Computed values

SiSn (space group F-43m)
functional: PET-OMAD-S (machine-learned potential)
mean atomic volume: 27 A^3/atom

iron diboride (space group Pnma)
functional: DFT (r2SCAN)
unit-cell parameter a: 4.792 angstrom
lattice parameter b: 4.782 angstrom
c: 3.715 angstrom
density: 6.043 g/cc
average nearest-neighbor distance ⟨dNN⟩: 1.828 angstrom
minimum nearest-neighbour distance: 1.733 angstrom

Ag2Ba2CS (space group P-6m2), point defect P_C, 1 in every 4 substituted
functional: DFT (PBEsol)
unit-cell parameter a: 4.329 angstrom
c: 8.783 angstrom
mean dopant-site bond length (CN = 3): 2.682 angstrom
change in average atomic volume: 2.713 %

(11-20) GaInP2 surface (space group P3m1), film 4.0 angstroms in thickness
functional: DFT (PBEsol)
EA: 3.8 eV